DFT results

crystal & case & method & remark & result \\
\hline
C-type Y2O3 & Ge-Zr pair (Ge_Y–Zr_Y), charge +1, spin 1/2, on the Y site with 6 O at a mean 2.28 Å and the Y site with 6 O at a mean 2.28 Å, about C1 symmetry, nucleus: O with 3 Y at 2.23 to 2.26 Å and 1 Ge at 2.46 Å, 2.46 Å from the atom with the most spin & PBEsol on HSE06 geometries & this charge is never the stable one & isotropic ¹⁷O HFCC -42.9 MHz; ¹⁷O anisotropic HFCC A_aniso (A∥ = A_iso + 2A_aniso) -13.8 MHz; ¹⁷O quadrupole coupling constant -1.64 MHz; local spin population from Voronoi analysis 0.101 electrons \\
m-HfO2 & Ca-S pair (Ca_Hf–S_O), charge +1, spin 1/2, on the O site with 3 Hf at a mean 2.08 Å, about C1 symmetry, nucleus: O with 3 Hf at 2.04 to 2.13 Å, 2.62 Å from the atom with the most spin & HSE & this charge is never the stable one & isotropic ¹⁷O HFCC -11.3 MHz; ¹⁷O anisotropic HFCC A_aniso (A∥ = A_iso + 2A_aniso) -5.73 MHz; ¹⁷O quadrupole coupling constant 0.90 MHz; quadrupolar asymmetry parameter ηQ 0.58; local spin population from Voronoi analysis 0.036 electrons; site-projected net spin of s character (PAW sphere) 0.002 electrons \\